Simulation summary

1. Ta substituting for Al at the Σ3 (112)[1-10] symmetric tilt grain boundary in CsCl-type NiAl, 1.24 solute atoms per nm²: RPBE (remark: not checked against measurements) segregation energy from the same sort of site in bulk NiAl (negative if bound) (most stable site) -0.06 eV